Calculated properties

crystal & space group & case & functional & remark & result \\
\hline
the aqueous cleavage of the Si-F bond of SiF3-F by NH3 & - & 3 further explicit waters, etchant at 1 mol/L, associative path & ωB97M-V/C-PCM//B3LYP-D4 & this method missed its lab check; no saddle was found, so a constrained structure stands in for it; in ωB97M-V/SMD it lies below a neighboring minimum, so is no barrier from that side & Gibbs energy of the first transition state relative to the separated reactants (Si-O forms and 2 H transfers, 25 °C) 34.1 kJ/mol \\
adsorbed SiH2(CH3)2 on Mo(110) & - & - & rev-vdW-DF2 & this method missed its lab check; some starts fell apart, so it may be short-lived & adsorption energy (negative if bound) -2.12 eV; formation energy (against CH4(g), SiH4(g) and H2(g)) -1.65 eV \\
Cl-covered Si0.5Ge0.5(001)-2×1, strained to the lattice of Si (−2.0%) & - & reaction GeH4(g) + Cl* → H* + GeH3Cl(g) (exchange with a surface group; the two bonds swap partners) at a surface Si atom, 2.36 nm² cell & r²SCAN+rVV10 & not checked against measurements; one random arrangement of the alloy & adsorption energy before reaction (negative if bound) -0.11 eV; reaction energy (from the separated reactants to the separated products) 0.25 eV; reaction energy (from the separated reactants to the adsorbed products, before desorption) 0.21 eV; desorption energy of the gaseous product 0.04 eV \\
clean NiAl(110) slab & - & surface Al atom (bonded to 6 Ni and 2 Al, and to O of the adsorbate; 0.2 Å above the adsorbate-free surface's top heavy atom) beside intact adsorbed Si(OEt)4, adsorbate coverage of 1.08 per nm² & r²SCAN+rVV10 & partly dissociated, with a bond stretched by over 18% & shortest bond length Al-Ni 2.50 Å; longest bond length Al-Ni 2.69 Å; shortest bond length Al-Al 2.90 Å; longest bond length Al-Al 2.91 Å; bond length Al-O (to the adsorbate) 1.89 Å \\
hydroxylated α-Al2O3(0001), with 15.3 bridging OH per nm² & - & band of the Al-O stretch of OH bonded to two Al and Hf (mixed with the skeletal bend at Al bonded to six O; the higher in wavenumber of 2 such; one mode per cell) at the reacting site after the step O-H* + O-HfCl3* → (O)2HfCl2* + HCl (earlier: HfCl4 binds at O-H and loses Cl as HCl), 1.4 nm² cell & PBEsol & not checked against measurements; the product may have lower forms; less sure, as it couples to atoms that were held; rough, from few k-points & infrared intensity (per cell, summed over both in-plane directions) 82 km/mol \\
TiSi2 & Fddd & Si vacancy, with a the shortest axis and c the longest & r2SCAN & not checked against measurements & migration volume (along a) 3.1 Å³; Vineyard attempt frequency (along a) 2.4 THz; magnitude of the saddle's imaginary frequency (along a) 1.5 THz \\
monoclinic ZrO2 & - & Si_Zr-H_i pair, lowest-energy configuration for each charge state & r2SCAN & not checked against measurements & relaxation volume (charge -1, Fermi level at the valence band top) 10.6 Å³; relaxation volume (charge -1, Fermi level at the conduction band bottom) 10.5 Å³; slope of the formation energy with tensile biaxial strain in the (001) plane (charge -1, Fermi level at the valence band top) -89 meV/%; slope of the formation energy with tensile strain under uniaxial stress along [100] (charge -1, Fermi level at the valence band top) -107 meV/% \\
the aqueous reaction H2O + GeHF(SiH3)2 → H2 + GeF(OH)(SiH3)2 & - & undissociated molecules at 1 mol/L in pure water, no explicit solvent & DLPNO-CCSD(T)/CBS//B3LYP-D4 plus ωB97M-V/SMD solvation & checked against only a few measurements & Gibbs energy of reaction at 25 °C -11.8 kJ/mol \\
bare ruthenium(0001) & - & full inhibitor layer of pivalic acid (bound by tBuCOOH → C5H9O2* + ½ H2), 1.57 nm² surface unit cell, packing density 3.8 molecules/nm² & r²SCAN+rVV10 & this method missed its lab check on layers' densities and losses & mean reaction energy per molecule -1.60 eV; reaction energy of putting back the most weakly held molecule -1.24 eV \\
Ta2N & P-31m, #162 & Au diffusion via vacancies, substitutional on the Ta site, paired with V_Ta & RPBE on r²SCAN geometries & the same calculation in r2SCAN missed its lab check & activation energy of diffusion at a fixed vacancy concentration 3.23 eV \\
reaction (MeCp)* → cyclo[C(CH2)CHCHCHCH]* + H* on Rh(211) & - & - & rev-vdW-DF2 & not checked against measurements & reaction energy (each species adsorbed separately) -0.31 eV \\
aqueous cleavage of the Si-H bond of SiH(SiH3)2-H (a cluster model of silicon) by HO2⁻ (keeping its O-O bond) & - & 3 additional explicit water molecules, 1 M etchant, associative mechanism & ωB97M-V/C-PCM//B3LYP-D4 & this method missed its lab check & Gibbs energy of the reactant complex relative to the separated reactants (25 °C) 21.2 kJ/mol; Gibbs energy of the first transition state relative to the separated reactants (Si-O forms, 25 °C) 24.9 kJ/mol; Gibbs energy of the intermediate relative to the separated reactants (adduct, 25 °C) 14.7 kJ/mol; Gibbs energy of the second transition state relative to the separated reactants (Si-H breaks and H transfer, 25 °C) 69.0 kJ/mol; Gibbs energy of the product complex relative to the separated reactants (25 °C) -41.5 kJ/mol \\